- La3In5S12 [Ia-3d]: r2SCAN+rVV10 average volume per atom 25 Å3/atom